AuCu3Sn4 (P-3m1, #164) / PBEsol / wavenumber of the lowest-lying optical phonon at the Brillouin zone centre (negative if imaginary): 58.74 1/cm